Relaxed structures from a DFT study of the reaction ScCp3* + H* → ScCp2* + CpH* on Al/Sc-terminated Al3Sc(111) precovered with 6.9 H per nm²

They can include metastable forms and reference structures, such as a clean host or a free molecule. Learned potentials proposed many of the starting structures, and made any amorphous part.

A slab (Al84H14Sc28), relaxed in rev-vdW-DF2 with the first 56 atoms held:
126
Lattice="15.3199 0 0 -7.66 13.2674 0 0 0 30" pbc="T T F"
Sc 0 0 6
Al 7.66 0 6
Al 2.736 0.948 6
Al 10.396 0.948 6
Sc 5.471 1.895 6
Al 13.131 1.895 6
Al 0.547 2.843 6
Al 8.207 2.843 6
Al 3.283 3.791 6
Sc 10.943 3.791 6
Al -1.641 4.738 6
Al 6.019 4.738 6
Sc 1.094 5.686 6
Al 8.754 5.686 6
Al -3.83 6.634 6
Al 3.83 6.634 6
Al -1.094 7.581 6
Sc 6.566 7.581 6
Al 1.641 8.529 6
Al 9.301 8.529 6
Sc -3.283 9.477 6
Al 4.377 9.477 6
Al -0.547 10.424 6
Al 7.113 10.424 6
Al -5.471 11.372 6
Sc 2.189 11.372 6
Al -2.736 12.32 6
Al 4.924 12.32 6
Al 6.019 0.316 8.364
Al 13.678 0.316 8.364
Al 1.094 1.264 8.364
Sc 8.754 1.264 8.364
Al 3.83 2.211 8.364
Al 11.49 2.211 8.364
Sc -1.094 3.159 8.364
Al 6.566 3.159 8.364
Al 1.641 4.107 8.364
Al 9.301 4.107 8.364
Sc 4.377 5.054 8.364
Al 12.037 5.054 8.364
Al -0.547 6.002 8.364
Al 7.113 6.002 8.364
Al 2.189 6.95 8.364
Sc 9.848 6.95 8.364
Al -2.736 7.897 8.364
Al 4.924 7.897 8.364
Sc 0 8.845 8.364
Al 7.66 8.845 8.364
Al -4.924 9.793 8.364
Al 2.736 9.793 8.364
Al -2.189 10.74 8.364
Sc 5.471 10.74 8.364
Al 0.547 11.688 8.364
Al 8.207 11.688 8.364
Sc -4.377 12.636 8.364
Al 3.283 12.636 8.364
Al 4.393 0.637 10.739
Sc 12.042 0.631 10.732
Sc 2.198 2.516 10.722
Al 12.564 3.476 10.735
Al 0.02 4.441 10.734
Sc 7.66 4.407 10.718
Al 2.725 5.377 10.732
Sc -2.184 6.317 10.717
Al 5.485 6.334 10.74
Al 8.19 7.263 10.74
Al -4.357 8.227 10.74
Sc 3.289 8.214 10.732
Al 1.092 10.101 10.725
Sc 8.754 10.096 10.716
Al 3.838 11.06 10.726
Sc -1.09 11.997 10.724
Al -6.036 12.946 10.739
Al -0.535 1.605 10.77
Al 7.107 1.562 10.76
Al 9.86 2.511 10.765
Al 4.915 3.506 10.814
Al 10.38 5.355 10.778
Al 0.561 7.289 10.763
Al -1.642 9.175 10.766
Al 6.007 9.203 10.811
Al -3.836 11.077 10.813
Al 6.56 12.016 10.768
Al 1.624 12.972 10.757
Sc 2.198 11.366 13.05
Sc 0.004 0.048 13.129
Sc 5.461 1.896 13.134
Al 13.19 1.958 13.134
Al 8.232 2.725 13.142
Sc 10.953 3.77 13.14
Al -1.597 4.71 13.115
Sc 1.105 5.732 13.12
Al 11.457 6.614 13.103
Al -1.059 7.622 13.103
Sc 6.558 7.603 13.13
Al 9.311 8.441 13.143
Sc -3.288 9.447 13.142
Al 2.771 0.843 13.17
Al 10.374 0.88 13.206
Al 0.577 2.908 13.178
Al 3.255 3.806 13.177
Al 6.043 4.761 13.174
Al 8.72 5.68 13.187
Al 3.878 6.525 13.173
Al 1.649 8.593 13.209
Al 4.357 9.532 13.201
Al -0.484 10.401 13.22
Al 7.113 10.487 13.178
Al -5.512 11.37 13.175
Al -2.744 12.33 13.211
Al 4.911 12.276 13.222
Al -0.001 13.227 13.272
H 13.571 0.44 14.137
H 1.231 1.354 14.141
H 11.6 2.093 14.144
H 3.689 2.216 14.139
H 6.668 3.236 14.13
H 9.162 4.044 14.144
H 12.143 5.16 14.136
H -0.675 6.077 14.129
H 2.317 7.052 14.137
H -2.666 7.743 14.135
H 4.782 7.913 14.127
H 7.759 8.942 14.129
H -5.071 9.74 14.149
H -2.116 10.802 14.155
